* Sc4GeTe4 (space group C2/m, no. 12): r2SCAN+rVV10 resistivity times mean free path along worst axis 161 ×10⁻¹⁶ Ω m²
* La-Ag-Sn compound La3AgSn (space group C2/m, no. 12): DFT (r2SCAN) resistivity times mean free path along worst axis 37.8 ×10⁻¹⁶ Ω m², spin polarisation of current 14 %
* Eu-Au compound EuAu2 (space group Imma, no. 74): DFT (r2SCAN) resistivity times mean free path along worst axis 26.8 ×10⁻¹⁶ Ω m², spin polarisation of current -23 %
* tantalum niobium carbide (TaNb2C3) (space group C2/m, no. 12): DFT (r2SCAN) resistivity times mean free path along worst axis 9.64 ×10⁻¹⁶ Ω m²
* Nb12MoSn3 (space group Pmmm): DFT (r2SCAN) resistivity times mean free path along worst axis 19.9 ×10⁻¹⁶ Ω m²
* tungsten boride (W3B) (space group Cmcm, no. 63): DFT (r2SCAN) resistivity times mean free path along worst axis 16.1 ×10⁻¹⁶ Ω m²
* scandium phosphide (Sc5P3) (space group P63/mcm, no. 193): DFT (r2SCAN) resistivity times mean free path along worst axis 28.0 ×10⁻¹⁶ Ω m²
* Sc-Mn-Zn compound Sc8MnZn2 (space group C2/m, no. 12): DFT (r2SCAN) resistivity times mean free path along worst axis 64.1 ×10⁻¹⁶ Ω m²
* PdPt4Se8 (space group R-3m): DFT (r2SCAN) resistivity times mean free path along worst axis 63.3 ×10⁻¹⁶ Ω m²
* lanthanum copper antimonide (La4Cu5Sb8) (space group P4mm, no. 99): DFT (r2SCAN) resistivity times mean free path along worst axis 910 ×10⁻¹⁶ Ω m²
* uranium scandium niobium carbide (USc2NbC4) (space group P2/m, no. 10): DFT (r2SCAN) resistivity times mean free path along worst axis 24.1 ×10⁻¹⁶ Ω m²
* La-Ni-Ga compound La2NiGa2 (space group C2/m, no. 12): DFT (r2SCAN) resistivity times mean free path along worst axis 44.0 ×10⁻¹⁶ Ω m²
* titanium vanadium iron carbide (Ti2V4Fe3C3) (space group C2/c, no. 15): DFT (r2SCAN) resistivity times mean free path along worst axis 25.8 ×10⁻¹⁶ Ω m², spin polarisation of current 13 %
* Co-Ni-Ga compound CoNi2Ga4 (space group I4/mmm, no. 139): DFT (r2SCAN) resistivity times mean free path along worst axis 10.8 ×10⁻¹⁶ Ω m², spin polarisation of current 23 %
* La-Ru-Cu compound La4RuCu (space group C2/c, no. 15): DFT (r2SCAN) resistivity times mean free path along worst axis 40.8 ×10⁻¹⁶ Ω m²
* D019 Fe3Ge: DFT (r2SCAN) resistivity times mean free path along worst axis 13.2 ×10⁻¹⁶ Ω m², spin polarisation of current 68 %
* erbium nickel silicide (Er3NiSi3) (space group C2/m, no. 12): DFT (r2SCAN) resistivity times mean free path along worst axis 32.9 ×10⁻¹⁶ Ω m²
* La6As5Te (space group C2/m): r2SCAN+rVV10 resistivity times mean free path along worst axis 46.5 ×10⁻¹⁶ Ω m²
* Mo-Cr compound MoCr (space group Imma, no. 74): DFT (r2SCAN) resistivity times mean free path along worst axis 18.9 ×10⁻¹⁶ Ω m²
* La2Rh3CuGa4 (space group P-4m2): DFT (r2SCAN) resistivity times mean free path along worst axis 31.5 ×10⁻¹⁶ Ω m²
* SrCa2GeN (space group P4/mmm, no. 123): DFT (r2SCAN) resistivity times mean free path along worst axis 116 ×10⁻¹⁶ Ω m²
* WPt2 (space group Cmcm): DFT (r2SCAN) resistivity times mean free path along worst axis 31.5 ×10⁻¹⁶ Ω m²
* zirconium tantalum carbide (Zr3TaC4) (space group Cmmm, no. 65): DFT (r2SCAN) resistivity times mean free path along worst axis 15.0 ×10⁻¹⁶ Ω m²
* Ti4CoCu (space group P4/mmm): DFT (r2SCAN) resistivity times mean free path along worst axis 36.0 ×10⁻¹⁶ Ω m², spin polarisation of current 8 %
* Fe-Ni-Rh compound Fe3Ni2Rh2 (space group C2/m, no. 12): DFT (r2SCAN) resistivity times mean free path along worst axis 15.8 ×10⁻¹⁶ Ω m², spin polarisation of current 49 %
* La-In-Sn compound LaInSn6 (space group P4/mmm, no. 123): DFT (r2SCAN) resistivity times mean free path along worst axis 19.3 ×10⁻¹⁶ Ω m²
* Ag7Se3S (space group Cm): DFT (r2SCAN) resistivity times mean free path along worst axis 146 ×10⁻¹⁶ Ω m²
* calcium rhodium germanide (CaRh3Ge7) (space group R-3c, no. 167): DFT (r2SCAN) resistivity times mean free path along worst axis 50.5 ×10⁻¹⁶ Ω m²
* calcium gallium aluminum silicide (Ca3GaAlSi2) (space group Imm2, no. 44): DFT (r2SCAN) resistivity times mean free path along worst axis 234 ×10⁻¹⁶ Ω m²
* Y-Ir-Ga compound YIrGa3 (space group P21/m, no. 11): DFT (r2SCAN) resistivity times mean free path along worst axis 37.7 ×10⁻¹⁶ Ω m²
* Pd-Ag-Al compound PdAgAl2 (space group P4/mmm, no. 123): DFT (r2SCAN) resistivity times mean free path along worst axis 11.6 ×10⁻¹⁶ Ω m²
* Ca-Ir-Pd-Ga compound Ca2Ir3PdGa4 (space group P-4m2, no. 115): DFT (r2SCAN) resistivity times mean free path along worst axis 26.1 ×10⁻¹⁶ Ω m²